Calculated properties

We ran HISS on the Sc$_{5}$PS$_{4}$(001) surface [#71] (t$_{film}$ = 9.1 Å) (remark: doubtful: it includes the strain energy of another functional's geometry) and found that its specific surface energy is 1.18 J/m2.
We ran r2SCAN+rVV10 on the NaO$_{2}$Cl(001) surface [#15] (t$_{film}$ = 11.4 Å) and found that its calculated direct gap E$_{g}$,dir is 2.951 eV.
We ran HSE06 on the Ba$_{2}$SnBi$_{2}$(001) surface [#71] (t$_{film}$ = 5.1 Å) (remark: doubtful: it includes the strain energy of another functional's geometry) and found that its specific surface energy is 0.69 J/m2.
We ran PBEsol on a neutral Mg vacancy (VMg) in MgMn$_{2}$Pd$_{5}$ [#139] (calculated in a cell of 32 atoms) and found that its near-Fermi-level density of states (DOS, window half-width ≈ 0.4 eV) is 0.605 states/eV per atom, its total magnetic moment per cell is 0.000 Bohr magnetons and its maximum atom-resolved spin moment is 3.752 Bohr magnetons.
When Mg$_{2}$Sc$_{2}$RhAg$_{3}$ [#139] is calculated with PBEsol, the formation energy per atom is -0.40 eV/atom.
We ran r2SCAN+SOC on the Ta$_{2}$NbMo$_{8}$(001) surface [#12] (t$_{film}$ = 13.7 Å) and found that its work function is 3.72 eV.
We ran DD-r2SCANH on Cd4ZnSTe4 [R3m] and found that its calculated widest band gap in the vicinity of the Fermi level is 1.451 eV and its calculated HOMO-LUMO energy gap ΔE$_{HL}$ is 1.451 eV.
We ran r²SCAN on Ti2Ni3PdSi2Ge2 [C2] and found that its mean separation ⟨d⟩ between nickel and its 8 closest neighbors is 2.456 Å and its mean separation ⟨d⟩ between palladium and its 8 closest neighbors is 2.500 Å.
When a Cu-for-Ta substitution (CuTa) in monoclinic indium orthotantalate (1 in every 4 substituted) is calculated with r2SCAN+rVV10, the substitutional energy is 12.69 eV.
We ran SevenNet-0 (machine-learned potential) on ordered Pb$_{4}$CdSe$_{0.5}$S$_{2.5}$Te$_{2}$ [#8] and found that its volume is 29.4 Å^3/atom.
We ran PET-MAD-S 1.6 (machine-learned potential) on TiRu$_{3}$Al$_{2}$ [#65] and found that its volume is 13.7 Å^3/atom.
When a neutral Te vacancy (VTe) in ZrTeSe$_{4}$ [#12] (calculated in a cell of 36 atoms) is calculated with r2SCAN+D3(BJ) (remark: doubtful: the cell, or its vacuum, may be too small for this result), the average nearest-neighbor outward relaxation at the defect site is 0.062 Å and the largest displacement magnitude among host-lattice atoms is 1.042 Å.
When an ultrathin sheet of ordered In$_{0.5}$Ga$_{0.5}$Te [#156] (1-layer) is calculated with HSE06+D3 (remark: doubtful), the EA is 3.67 eV.
We ran optB86b-vdW on an ultrathin sheet of HfZr$_{2}$Se$_{3}$Te$_{3}$ [#8] (1-layer) and found that its near-Fermi-level density of states (DOS, window half-width ≈ 0.2 eV) is 0.221 states/eV per atom.
When a neutral Se vacancy (VSe) in Cu$_{2}$ZnSnSe$_{2}$Te$_{2}$ [#42] (supercell size: 32 atoms, reference: pure elements) is calculated with HSE06 (remark: doubtful: it includes the strain energy of another functional's geometry), the formation enthalpy is 1.86 eV.
We ran PBEsol on the ordered Cd$_{0.2}$Hg$_{0.8}$Se$_{0.4}$Te$_{0.6}$(100) surface [#119] (t$_{film}$ = 9.0 Å) and found that its ionisation energy is 5.07 eV.